| Crystal | Case | Theory | Remark | ⁶⁷Zn quadrupole coupling constant (C_Q) [MHz] |
|---|---|---|---|---|
| non-crystalline InGaZnO4 formed by cooling at 3 kelvin per picosecond | Zn atom (bonded to 4 O at 1.90 to 2.06 Å), defect-free quenched configuration #1 | HSE06 on r2SCAN geometries | such values missed their lab check; a learned potential made the glass | -25.2 |